Computed values

ZrTi3N4 [Cmmm], (001) biaxial strain, ε = -0.8% by GFN1-xTB (tight binding) => mean atomic volume 9 A^3/atom
CaZnO2 [R-3m], R-3m ordering, 38% unlike pairs by r2SCAN => mean atomic volume 12 A^3/atom
CaCNBi [R3m] by PBEsol => mean atomic volume 23 A^3/atom
HfGeSi2O8 [Cmm2] by PBE => mean atomic volume 10 A^3/atom